Simulation summary

Within GGA-PBEsol, ordered AlAs0.75Sb0.25 (I-42m) is found to have an electron band mass of 0.17 m₀.
Ir3Fe3Cu2 (Cmmm) (-1.2% biaxial strain in the (001) plane) was studied in r²SCAN, where its calculated band-gap energy equals 0.0 eV.
Within mBJ, beta-WSi2 (uniaxially strained by +0.8% along [1-100]) (remark: doubtful: the gap is so narrow that the bands may be crossed or inverted) is found to have a calculated smallest direct gap of 0.654 eV.
Within HSE, SrRhO6Cl (P312) (remark: doubtful: two programs disagree under PBEsol) is found to have a calculated smallest direct gap of 3.509 eV.
Pt2PdMn3 (P3m1) (no spin) was studied in GGA-PBEsol, where its cell length a equals 2.637 angstrom, its lattice parameter c equals 12.75 angstrom, its volumetric mass density equals 14.30 g cm⁻³ and its avg. NN distance r_NN equals 2.507 angstrom.
Ba2PbTiO6 (Fm-3m) (+2% biaxial strain in the (001) plane) was studied in GLLB-SC, where its calculated band-gap energy equals 3.0 eV.
LiReO4 (I41cd) was studied in r²SCAN, where its calculated band-gap energy equals 4.7 eV.
Ga6P3AsSb2 (P3m1) was studied in GGA-PBEsol, where its atomic volume equals 23 Å³/atom.
Within GGA-PBEsol, Ti3Al7 (C2/m) (-1.2% (001) biaxial strain) is found to have a calculated band-gap energy of 0.0 eV.
TaFe2 (Fd-3m) was studied in HSE (remark: without LO-TO splitting), where its top zone-centre optical mode equals 385 1/cm.
Fe7Pt2Co5 (P4/mmm) was studied in r²SCAN, where its total magnetic moment per atom equals 2.2 μB per atom.
Within GGA-PBEsol, KNaSr2Cl6 (R3) (uniaxial [11-20] strain of +2.25%, laterally clamped) is found to have an electron band mass of 0.43 m₀.